DFT results

neodymium monosulfide [Fm-3m, #225] (uniaxial strain ∥ [001]: +2.4%, transverse dimensions constant) was studied in CHGNet 0.3.0 (machine-learned potential) (remark: without LO-TO splitting), where its highest phonon wavenumber at q = 0 (without LO–TO splitting) equals 196 cm^-1. Within DFT-PBE, Al2NP [P3m1, #156] (with the lattice vectors of Ga2NP) (remark: without LO-TO splitting) is found to have a highest phonon wavenumber at q = 0 (without LO–TO splitting) of 596 cm^-1.